{"formula": "aqueous [Rh(C6H5N3)(H2O)5]³⁺", "case": "octahedral, singlet, ligand bound by 1 ring N, protonated at ring N; ligand, in any protonation state: benzotriazole", "xc": "ωB97M-V/SMD//B3LYP-D4 with no outer waters", "WBI(Rh–N_ring)": 0.50, "lowest Rh–OH2 Wiberg bond index": 0.29, "highest Wiberg bond index (WBI) between Rh and a coordinated water molecule": 0.37}